Simulation summary

DFT-LDA run on CrNi2Al3 (P4/mmm) (remark: not the ground state) finished: DOS near E_F (about ±0.4 eV) = 0.670 states/eV per atom, max. atomic spin moment m_s = 1.688 Bohr magnetons